First-principles data

When MoSe2, doped with 10^18.5 cm⁻³ Nb, grown at 1100 °C with anion share 0.7 is calculated with VASP (PBEsol with hybrid band edges) (remark: an upper limit), the log10 of the number of compensating elementary charges per cm³ is 12.
We ran HSE06 defect energies with mass action on Nb-doped WS₂ (10^20 cm⁻³) grown at 1100 °C with an anion share of 0.9 (remark: an upper limit) and found that its log10 of the number of compensating elementary charges per cm³ is 12.
We ran our DFT code (r2SCAN) on Ge:Ga ([Ga] = 10^20.05 cm⁻³) grown at 900 °C (remark: an upper limit) and found that its log10 of the number of compensating elementary charges per cm³ is 12.
When WSe2, doped with 10^17.1 cm⁻³ Nb, grown at 600 °C with anion share 0.3 and 10^−3.5 bar of hydrogen, annealed at 425 °C is calculated with VASP (PBEsol with hybrid band edges) (remark: an upper limit), the log10 of the number of compensating elementary charges per cm³ is 12.
When GaAs doped to 10^17.85 cm⁻³ with zinc, grown at 600 °C in 10^−1 bar of hydrogen with the anion chemical potential a fraction 0.38 of the way from the anion-poor to the anion-rich limit, and subsequently annealed at 400 °C is calculated with VASP (PBEsol with hybrid band edges) (remark: an upper limit), the log10 of the number of compensating elementary charges per cm³ is 12.
When (B, Sn)-codoped Si (N_B = 10^18.65 cm⁻³, N_Sn = 10^19.1 cm⁻³, T_growth = 800 °C) is calculated with our DFT code (r2SCAN) (remark: an upper limit), the log10 of the number of compensating elementary charges per cm³ is 12.
When GaAs–AlAs mixed crystal with 40% AlAs and Zn impurities at a density of 10^19 cm⁻³ (growth conditions: 650 °C, anion share 0.3) is calculated with VASP (PBEsol) (remark: an upper limit), the log10 of the number of compensating elementary charges per cm³ is 12.
We ran VASP (PBEsol with hybrid band edges) on Si, doped with 10^18.7 cm⁻³ Ga, grown at 750 °C with 10^−1 bar of hydrogen, annealed at 300 °C (remark: an upper limit) and found that its log10 of the number of compensating elementary charges per cm³ is 12.
We ran our DFT code (r2SCAN) on Zn-doped AlSb (10^18.5 cm⁻³) grown at 520 °C with an anion share of 0.6 (remark: an upper limit) and found that its log10 of the number of compensating elementary charges per cm³ is 12.
When Be-doped GaP (10^15.6 cm⁻³) grown at 750 °C with an anion share of 0 is calculated with HSE (33% exact exchange) defect energies in mass action (remark: an upper limit), the log10 of the number of compensating elementary charges per cm³ is 12.
We ran HSE06 defect energies in mass-action equilibrium on Cu2O, doped with 10^15 cm⁻³ Na, grown at 675 °C with anion share 0.95 (remark: an upper limit) and found that its log10 of the number of compensating elementary charges per cm³ is 12.
We ran our DFT code (r2SCAN) on diamond (C), doped with 10^18.82 cm⁻³ Be, grown at 1100 °C with 10^−1 bar of hydrogen, annealed at 700 °C (remark: hydrogen from H2 or its compound with the anion, whichever gives it the lower chemical potential; an upper limit) and found that its log10 of the number of compensating elementary charges per cm³ is 12.
When Al-doped 4H-SiC (10^17.75 cm⁻³) grown at 1550 °C with an anion share of 1 is calculated with HSE06 defect energies in mass action (remark: an upper limit), the log10 of the number of compensating elementary charges per cm³ is 12.
We ran VASP (PBEsol) on Si, doped with 10^18.5 cm⁻³ B, grown at 700 °C (remark: an upper limit) and found that its log10 of the number of compensating elementary charges per cm³ is 12.
We ran HSE (33% exact exchange) defect energies in mass action on SnSe, doped with 10^16 cm⁻³ K, grown at 320 °C with anion share 1 (remark: an upper limit) and found that its log10 of the number of compensating elementary charges per cm³ is 12.
When WS2 with 20% MoS2, doped with 10^20.6 cm⁻³ Nb, grown at 1000 °C with anion share 0.3 is calculated with our DFT code (r2SCAN) (remark: an upper limit), the log10 of the number of compensating elementary charges per cm³ is 12.
We ran VASP (PBEsol) on BAs, doped with 10^19.25 cm⁻³ Be, grown at 850 °C with anion share 1 (remark: an upper limit) and found that its log10 of the number of compensating elementary charges per cm³ is 12.
We ran HSE (25% exact exchange in Si, 33% in Ge) defect energies with mass action on Si:In ([In] = 10^17.25 cm⁻³) grown at 1160 °C (remark: an upper limit) and found that its log10 of the number of compensating elementary charges per cm³ is 12.
We ran our DFT code (r2SCAN) on P-doped ZnTe (10^17.9 cm⁻³) grown at 650 °C with an anion share of 0.3 (remark: an upper limit) and found that its log10 of the number of compensating elementary charges per cm³ is 12.
When SnS doped to 10^18 cm⁻³ with sodium, grown at 300 °C in 10^−2 bar of hydrogen with the anion chemical potential a fraction 1 of the way from the anion-poor to the anion-rich limit, and subsequently annealed at 250 °C is calculated with HSE (33% exact exchange) defect energies in mass action (remark: hydrogen from H2 or its compound with the anion, whichever gives it the lower chemical potential; an upper limit), the log10 of the number of compensating elementary charges per cm³ is 12.
We ran VASP (PBEsol with hybrid band edges) on P-doped ZnTe (10^17 cm⁻³) grown at 400 °C with an anion share of 0.5 (remark: an upper limit) and found that its log10 of the number of compensating elementary charges per cm³ is 12.
When cubic AlN, doped with 10^15 cm⁻³ Mg, grown at 1300 °C with anion share 1 and 10^−1 bar of hydrogen, annealed at 1100 °C is calculated with our DFT code (r2SCAN) (remark: hydrogen from H2 or its compound with the anion, whichever gives it the lower chemical potential; an upper limit), the log10 of the number of compensating elementary charges per cm³ is 12.
When 800 °C-annealed GeO₂ with a SnO₂ content of 5% and aluminum doping of 10^16 cm⁻³ (growth conditions: 800 °C, anion share 1, 10^0 bar hydrogen) is calculated with VASP (PBEsol) (remark: hydrogen from H2 or its compound with the anion, whichever gives it the lower chemical potential; an upper limit), the log10 of the number of compensating elementary charges per cm³ is 12.
When 600 °C-grown Si_(1−x)Ge_x:Ga (x = 45%, Ga concentration 10^15.1 cm⁻³) is calculated with VASP (PBEsol) (remark: an upper limit), the log10 of the number of compensating elementary charges per cm³ is 12.